Computed values

With ωB97M-V//PBE0-D3(BJ), we obtain for the gas-phase reaction InMe2(SH) → InMe2 + SH (remark: not checked against measurements) a bond-breaking enthalpy at 298 K of 336.2 kJ/mol, a G(products) − G(reactants) at 298 K and 1 bar of 293 kJ/mol, a G(products) − G(reactants) at 500 K and 1 bar of 263 kJ/mol and a G(products) − G(reactants) at 700 K and 1 bar of 233 kJ/mol.

Calculations on the gas-phase reaction Cu(nacnac)(PF3) → Cu(nacnac) + PF3 (nacnac: N,N'-dimethyl-2,4-pentanediiminato) with r²SCAN-D4//PBE0-D3(BJ) (remark: this method missed its lab check) yield a bond-breaking enthalpy at 298 K of 153.9 kJ/mol.

Calculations on the gas-phase reaction Hf(MeCp)(OtBu)3 → Hf(MeCp)(OtBu)2 + OtBu with r²SCAN-D4//PBE0-D3(BJ) (remark: not checked against measurements) yield a bond-breaking enthalpy at 298 K of 456.3 kJ/mol.

Calculations on the gas-phase reaction LuMe3 → LuMe2 + Me with r²SCAN-D4//PBE0-D3(BJ) (remark: not checked against measurements) yield a bond-breaking enthalpy at 298 K of 257.7 kJ/mol.

Calculations on the gas-phase reaction NbCl4(OH) → NbCl4 + OH with r²SCAN-D4//PBE0-D3(BJ) (remark: not checked against measurements) yield a bond-breaking enthalpy at 298 K of 356.9 kJ/mol.

Calculations on the gas-phase reaction SbMe2(NMe2) → SbMe2 + NMe2 with PBE0-D3(BJ) (remark: not checked against measurements) yield a bond-breaking enthalpy at 298 K of 209.2 kJ/mol and a reaction entropy change at 298 K, 1 bar of 180 J/(mol K).

Calculations on the gas-phase reaction Li(OAc) → Li + OAc with ωB97M-V//PBE0-D3(BJ) (remark: not checked against measurements) yield a bond-breaking enthalpy at 298 K of 514.1 kJ/mol, a G(products) − G(reactants) at 298 K and 1 bar of 477 kJ/mol, a G(products) − G(reactants) at 500 K and 1 bar of 452 kJ/mol and a G(products) − G(reactants) at 700 K and 1 bar of 426 kJ/mol.

Calculations on the gas-phase reaction SI → S + I with CCSD(T)//PBE0-D3(BJ) (remark: not checked against measurements; spin-orbit coupling is treated only roughly) yield a bond-breaking enthalpy at 298 K of 204.6 kJ/mol.

With r²SCAN-D4//PBE0-D3(BJ), we obtain for the gas-phase reaction CdI2 → CdI + I a bond-breaking enthalpy at 298 K of 272.5 kJ/mol.

Calculations on the gas-phase reaction Ni(CO)3(PMe3) → Ni(CO)3 + PMe3 with ωB97M(2)//PBE0-D3(BJ) (remark: this method missed its lab check) yield a bond-breaking enthalpy at 298 K of 183.7 kJ/mol.

Calculations on the gas-phase reaction MoCl5(C2H4) → MoCl5 + C2H4 with ωB97M(2)//PBE0-D3(BJ) (remark: this method missed its lab check) yield a bond-breaking enthalpy at 298 K of 27.6 kJ/mol.

Calculations on the gas-phase reaction SiH2Me2 → SiHMe2 + H with ωB97M-V//PBE0-D3(BJ) yield a bond-breaking enthalpy at 298 K of 395.3 kJ/mol, a G(products) − G(reactants) at 298 K and 1 bar of 358 kJ/mol, a G(products) − G(reactants) at 500 K and 1 bar of 332 kJ/mol and a G(products) − G(reactants) at 700 K and 1 bar of 305 kJ/mol.